DFT results

| Compound | System | Method | Remark | E_final − [E(isolated neutral passivated site) + E(HF, gas)] [eV] |
|---|---|---|---|---|
| Ge_2O≡Ge dangling bond near the Ge(001)/Al2O3 interface | 0.3 Å into the Ge from interface 2, the lower (001) face of Ge against Al2O3, total charge 0, reaction: Ge-H + HF → Ge-F + H2 | HISS | one path at one site in one model; the products have a lower arrangement; not checked against measurements | 1.06 |